Calculated properties

YMn2Si2 (space group I4/mmm), (103) surface, ending in Mn over Si; r2SCAN meta-GGA; surface energy per unit area: 1.54 J m-2
BaSrLaBiO<sub>6</sub> (1-12) (space group No. 2), terminated by O over 2 O and O; r2SCAN meta-GGA; surface energy per unit area: 0.89 J m-2